When the band of the O-H stretch of hydrogen-bonded OH bonded to Hf and Si (one mode per cell) at the reacting site after the step O-H* + HfI4 → O-HfI3* + HI on (101) surface of α-cristobalite SiO2 with 4.9 Q³ silanols/nm² (1.6 nm² cell) is calculated with rev-vdW-DF2 (remark: not checked against measurements; the product may have lower forms), the per-cell infrared absorption intensity for light polarized normal to the surface is 0.9 km/mol.